G0W0@r2SCAN + r2SCAN+rVV10 relaxation energies gives an interstitial Pd atom (Pd_i) in cristobalite-like GeSe2 (I-42d) (remark: a lower state may be missing; less sure for a partly filled d or f shell; not converged with the cell's size; not checked against measurements) a (0/1+) thermodynamic transition level above the valence band edge of 0.99 eV.
DFT-HSE06 predicts that interstitial H in theta-Al2O3 (C2/m) (net spin 1 μB at charge 0 and 0 μB at charge -1) (remark: one charge is never the lowest (negative U)) has a (1−/0) thermodynamic transition level above the valence band edge of 3.27 eV and a (1−/0) thermodynamic transition level below the conduction band edge of 3.31 eV.
LAK ΔSCF on r2SCAN geometries gives a Ga atom (neighbours O at 1.82, 1.86 and 1.86 Å; H at 1.61 Å; nearest metal Ga at 3.02 Å; 1.61 Å from the defect) at an O vacancy holding one H (charge -1; as H on metal; the missing O was bonded to 3 Ga; nearest metals Ga at 1.9 Å, Ga at 2.1 Å, Ga at 2.4 Å, Ga at 2.7 Å and Ga at 3.4 Å) in amorphous In-Ga-O with In:Ga = 1:2 (remark: not checked against measurements; a learned potential made the glass; it may ionize in a larger cell; metals trap two of the electrons, and in HSE06 such forms are almost never as stable as charge +1; without the cell's charged background, about 0.2 eV higher per unit of positive charge) a gallium 2p core-level binding energy minus its mean value in the film without defects of -0.06 eV.
RPBE//rev-vdW-DF2 gives adsorbed HCOOH → adsorbed COOH + adsorbed H on Ru(0001) bearing 1.9 adsorbed chd per nm² (1.59 nm² cell, chd: 1,3-cyclohexadiene) a forward barrier E_a,fwd, referenced to the adsorbed reactant of 0.48 eV and a reverse activation barrier from the separately adsorbed products of 1.16 eV.
transition-state theory on HSE06-D3(BJ)//r2SCAN+rVV10 predicts that the reaction O-H* + O-In(acac)2* → (O)2In(acac)* + Hacac (later ligand exchange; following O-H* + In(acac)3 → O-In(acac)2* + Hacac; the grafted In is bonded to one O and one OH of the surface) on hydroxylated bixbyite In2O3(111) with 3.4 bridging OH/nm² (A = 1.78 nm² per surface cell) (remark: r2SCAN+rVV10 missed its lab check on barriers; a higher saddle may lie on the way; may be largely strain; the products lie above the transition state) has a log10(k/s⁻¹) at 100 °C of -15.4, a log10(k/s⁻¹) at 200 °C of -9.4, a log10(k/s⁻¹) at 300 °C of -5.5 and a log10(k/s⁻¹) at 400 °C of -2.8.
r2SCAN+rVV10 gives an unsupported 6-cation-layer ZrO2 (001) slab cleaved from the monoclinic P21/c phase (2×1 cell, bare, Al–F codoped (1 Al for Zr, 1 F for O) per 54 Å² cell, dopants in the outermost cation layer) (remark: not checked against measurements) an effective coordination number averaged over Al sites of 3.9, a mean distance from Al to its bonded neighbours of 1.787 angstrom, an avg. Al partial charge (Bader) of 2.47 e, a mean number of cations bound to F of 1, a mean distance from F to its bonded neighbours of 1.920 angstrom and an avg. F partial charge (Bader) of -0.71 e.
r2SCAN+rVV10 predicts that the band of the antisymmetric Si-Cl stretch of Cl bonded to Si (2 modes per cell) at the reacting site after the step O-H* + Si2Cl6 → O-Si(SiCl3)Cl2* + HCl (SiCl3 = trichlorosilyl) on hydroxylated monoclinic HfO2(-111) slab carrying 2.3 bridging and 2.3 terminal OH groups per square nanometer (in-plane cell area of 1.3 nm²) (remark: such values missed their lab check in r2SCAN+rVV10; the product may have lower forms) has an intensity-weighted mean harmonic frequency of 570 cm⁻¹ and a harmonic frequency with H replaced by D of 572 cm⁻¹.
PBE0-D3(BJ)//ωB97X-D3(BJ) predicts that Nb(CH3)3Cl2 + CH3OH → Nb(CH3O)(CH3)2Cl2 + CH4 (gas-phase protonolysis) (remark: the same calculation in ωB97M-V missed its lab check on transition metals' reaction enthalpies) has a ΔH_r(T = 298 K) of -167.4 kJ/mol.